PBEsol gives a neutral La-on-Ca antisite defect in tetragonal CaMgLa$_{2}$ (space group P4mm) (simulation box of 32 atoms) a D(E) averaged from about 0.4 eV below to about 0.4 eV above E$_{F}$ of 1.210 states/eV per atom. HSE06 gives ScCuSnSe2Te (space group Cmcm) (remark: doubtful: the average over energy may be far from the value at the Fermi level itself, and can even change the other way) a D(E) averaged from about 0.4 eV below to about 0.4 eV above E$_{F}$ of 0.027 states/eV per atom. r²SCAN gives a Co-on-Pt substitution (site 5 of 5) in orthorhombic Pt$_{7}$Cu$_{5}$ (space group Pmm2) (4.76% Co-doped) a D(E) averaged from about 0.4 eV below to about 0.4 eV above E$_{F}$ of 0.663 states/eV per atom, an electron spin polarization in an energy window around E$_{F}$ of -5.91 % and a maximum local spin moment of 2.265 Bohr magnetons. HSE06 predicts that Rb substituting for Ba (12-fold site) in Ba2CaAu (space group R3m) (12.5% Rb) has a D(E) averaged from about 0.4 eV below to about 0.4 eV above E$_{F}$ of 0.916 states/eV per atom. AM05 predicts that orthorhombic BaLaGeSn (space group Amm2) has a D(E) averaged from about 0.4 eV below to about 0.4 eV above E$_{F}$ of 0.760 states/eV per atom. rVV10 gives a neutral Ar interstitial defect in trigonal NbVI$_{6}$ (space group P$\bar{3}$1m) (simulation box of 24 atoms) (remark: doubtful: the moment doesn't fit the electron count, so bands are partly filled on this k-mesh) a D(E) averaged from about 0.4 eV below to about 0.4 eV above E$_{F}$ of 0.636 states/eV per atom, an electron spin polarization in an energy window around E$_{F}$ of 62.22 %, a total spin magnetic moment of the cell of 8.797 Bohr magnetons and a maximum local spin moment of 2.143 Bohr magnetons. PBEsol predicts that a neutral C-on-N antisite defect (next to 5 Hf and 1 Zr) in orthorhombic Hf$_{5}$ZrC$_{3}$N$_{3}$ (space group Amm2) (simulation box of 24 atoms) has a D(E) averaged from about 0.4 eV below to about 0.4 eV above E$_{F}$ of 0.209 states/eV per atom. PBEsol gives tetragonal Zr$_{8}$Rh (space group I4/mmm) a D(E) averaged from about 0.4 eV below to about 0.4 eV above E$_{F}$ of 1.380 states/eV per atom.